Computed values

trigonal Nb12Ga6B5C [P-31m, No. 162] / PBEsol / formation energy from the elements: -0.54 eV/atom
tetragonal PtNi2Cu5(100) surface [I4/mmm, No. 139], 9.0 Å thick / r²SCAN (remark: doubtful) / electronic DOS in a window of about ±0.2 eV centered on the Fermi energy: 0.946 states/eV per atom
tetragonal TaMnGa2 [P4/mmm, No. 123], neutral He in an interstitial position (He_i), 32-atom host supercell / PBEsol / electronic DOS in a window of about ±0.4 eV centered on the Fermi energy: 0.514 states/eV per atom / electron spin polarization in an energy window around E_F: -5.64 % / maximum site-projected spin moment: 2.783 Bohr magnetons
Pd9In2Sb [P4/mmm], Zn substituting for In, 1 in 8 / PBEsol / ΔE_sub: 0.74 eV
trigonal Hg2ZnSTe2(11-20) surface [P3m1, No. 156], 6.5 Å thick / HSE06 / theoretical smallest direct gap: 1.758 eV
rhombohedral In7GaP4As4 [R3m, No. 160], neutral P monovacancy (V_P) (site 1 of 4), 48-atom host supercell / r2SCAN+D3(BJ) / maximum site-projected spin moment: 0.085 Bohr magnetons
1T-platinum diselenide [P-3m1, No. 164], In atom occupying a Pt lattice site (In_Pt), substitution level 1/9 / PET-OMAD-S (machine-learned potential) (remark: doubtful: it includes the strain energy of another functional's geometry) / ΔE_sub: 0.49 eV
Mn2CoAl [F-43m], W substituting for Co, 12.5% W / r2SCAN+rVV10 (remark: doubtful) / total magnetic moment per cell: 61 Bohr magnetons / maximum site-projected spin moment: 3.649 Bohr magnetons
Na4NpO5 [I4/m] / r²SCAN (remark: doubtful) / bulk elastic modulus: 56 GPa
GaAl5PAs5 [Pmm2], Si substituting for P, 1 in 4 / HSE06 / theoretical largest E_g near the Fermi energy: 1.674 eV / theoretical HOMO-LUMO energy gap ΔE_HL: 0.000 eV
tetragonal SnGe4C [I-4m2, No. 119], Ga atom occupying a Ge lattice site (Ga_Ge) (next to 2 Ge and 2 Sn), substitution level 1/20 / r²SCAN / electronic DOS in a window of about ±0.4 eV centered on the Fermi energy: 0.140 states/eV per atom
MgZn6O7 [R3m] / r2SCAN+D3(BJ)-ATM / ε_s: 8.4
orthorhombic MgIn2ZnSn2 [Ibam, No. 72] / r²SCAN / cell length a: 6.176 Å / cell parameter along the b axis: 14.53 Å / unit-cell parameter c: 6.578 Å / density: 6.263 g cm⁻³ / average distance from each atom to its closest neighbor: 2.922 Å / average distance from Zn to its 12 nearest neighbors: 3.128 Å
tetragonal TiAuAl2 [P4/mmm, No. 123], neutral Au monovacancy (V_Au), 32-atom supercell, referenced to the pure elements / r²SCAN / formation energy E_f: 2.67 eV
zinc-blende ZnS [F-43m, No. 216] / r²SCAN / cell length a: 5.389 Å [measured: a = 5.409 Å (sphalerite, 298 K)]
Ti9In3O2 [P-3m1], neutral In-on-Ti antisite (13-fold site), 28-atom cell / r²SCAN / mean radial displacement of the defect's first coordination shell (positive outward): 0.470 Å / maximum atomic displacement in the host lattice: 0.470 Å
orthorhombic Ba2SrCl6 [Immm, No. 71] / PBEsol (remark: doubtful) / hole effective mass (harmonic mean over directions): 1.149 mₑ
TiMoC [R3m], Ta substituting for Mo (site 2 of 2), 1 in 8 / LDA / electronic DOS in a window of about ±0.4 eV centered on the Fermi energy: 0.787 states/eV per atom
monoclinic SrTaF7(010) surface [P21/m, No. 11], 7.2 Å thick / PBEsol / theoretical smallest direct gap: 5.896 eV
CsCl-type TmCd [Pm-3m, No. 221] / PBEsol / electronic DOS in a window of about ±0.4 eV centered on the Fermi energy: 3.808 states/eV per atom / electron spin polarization in an energy window around E_F: -83.79 % / maximum site-projected spin moment: 1.292 Bohr magnetons
Rh2Al5 [P63/mmc], Ti substituting for Rh (12-fold site), 1 in 8 / PBEsol / ΔE_sub: 2.68 eV
Ca4PtBiO [I4mm] / HSE03 / electronic DOS in a window of about ±0.4 eV centered on the Fermi energy: 0.290 states/eV per atom
monoclinic Li2In2STe3 [C2, No. 5], Bi atom occupying a Te lattice site (Bi_Te) (site 1 of 2), substitution level 1/12 / WC (remark: doubtful: it includes the strain energy of another functional's geometry) / ΔE_sub: 1.61 eV
tetragonal Mg5Zn4 [I4/mmm, No. 139] / r²SCAN / cell length a: 8.743 Å / unit-cell parameter c: 4.225 Å
orthorhombic CdTe (cadmium telluride) [Pnma, No. 62] / r²SCAN / formation energy from the elements: -0.48 eV/atom [measured: CdTe (zincblende, F-43m): formation enthalpy -22.1 kcal/mol]
CdCN2 [R-3m], Pb substituting for Cd, 1 in 13 / LDA / theoretical largest E_g near the Fermi energy: 2.342 eV / theoretical HOMO-LUMO energy gap ΔE_HL: 2.342 eV
W [Pm-3n], Al substituting for W (12-fold site), 1 in 32 / r²SCAN / electronic DOS in a window of about ±0.4 eV centered on the Fermi energy: 0.428 states/eV per atom
HfTi3Cr3N7 [I4mm] / PBEsol (remark: not the ground state) / C13: 118.4 GPa / C33: 614.8 GPa / C44: 123.8 GPa / maximum site-projected spin moment: 2.208 Bohr magnetons / ν (Hill average): 0.246
NbPtS2Te2, isolated sheet / rSCAN / electronic DOS in a window of about ±0.4 eV centered on the Fermi energy: 0.472 states/eV per atom
monoclinic KNaRu2O6 [C2/c, No. 15] / PBEsol (remark: not the ground state) / net spin moment: 0.20 μ_B/atom
tetragonal IrO2 (iridium oxide) [P42/mnm, No. 136], (101) slab, 12.9 Å thick / EV93 / WF: 4.65 eV
C40 tungsten disilicide, Sb atom occupying a Si lattice site (Sb_Si), substitution level 1/18 / r2SCAN+D3(BJ)-ATM / ΔE_sub: 3.57 eV